Calculated properties

With ωB97M-V//ωB97X-D3(BJ), we obtain for gas-phase bond cleavage in HfOCl₂⁻ yielding HfOCl + Cl⁻ (remark: not checked against measurements) a ΔE of dissociation at 0 K of 3.53 eV.
Calculations on the gas-phase dissociation CF3CH=CHF⁻ → CHFCHCF2⁻ + F (parent molecule: (E)-1,3,3,3-tetrafluoropropene) with ωB97M-V//ωB97X-D3(BJ) (remark: not checked against measurements; the ion is at best metastable) yield a ΔE of dissociation at 0 K of 3.75 eV.